DFT results

Calculations on SnPtGe in F-43m with RPA@r²SCAN yield a heat of formation of -0.31 eV atom⁻¹.
With LAK, we obtain for ordered AlP0.2Sb0.8 in R3m a heat of formation of -0.28 eV atom⁻¹.
With DFT-HSE06, we obtain for ordered ZnS0.8Te0.2 in R3m a heat of formation of -0.85 eV atom⁻¹.
With DFT-HSE06, we obtain for Ag2 Cd1 Ge1 Se1 Te3 in Cm a heat of formation of -0.30 eV atom⁻¹.
Calculations on Sc3Te in Cmcm with DFT-r2SCAN yield a heat of formation of -0.69 eV atom⁻¹.
With DFT-PBEsol, we obtain for Y10PN in P2/m a heat of formation of -0.51 eV atom⁻¹.
With DFT (LDA), we obtain for Al3 Ga1 La1 in I4mm a heat of formation of -0.45 eV atom⁻¹.
With DFT-r2SCAN, we obtain for B1 Br2 Mg1 O3 Tl1 Zn1 in R3 a heat of formation of -2.00 eV atom⁻¹.
Calculations on Ga3 Hf1 Zn3 in R-3m with WC (remark: doubtful: it includes the strain energy of another functional's geometry) yield a heat of formation of -0.19 eV atom⁻¹.
Calculations on CuAl2SbSe2 in I-4m2 with PET-OMAD-S (machine-learned potential) yield a heat of formation of -0.39 eV atom⁻¹.
Calculations on Al4 Ge3 Mn4 Si1 in I4mm with DFT (LDA) (remark: doubtful: it includes the strain energy of another functional's geometry) yield a heat of formation of -0.19 eV atom⁻¹.
Calculations on RuRh2Zn in P4/mmm with mBEEF yield a heat of formation of -0.16 eV atom⁻¹.
With DFT (LDA), we obtain for Ca6 S1 Se3 Te2 in C2/m (remark: doubtful: it includes the strain energy of another functional's geometry) a heat of formation of -1.96 eV atom⁻¹.
Calculations on Y2ScCu3O6 in C2/m with r²SCAN+D3(BJ) (remark: doubtful: it includes the strain energy of another functional's geometry) yield a heat of formation of -2.59 eV atom⁻¹.
With DFT-HSE06, we obtain for In1 Ir1 Mn2 in F-43m (remark: not the ground state) a heat of formation of -0.26 eV atom⁻¹.
With vdW-DF-cx, we obtain for Sr2AlNbO6 in Fm-3m a heat of formation of -3.34 eV atom⁻¹.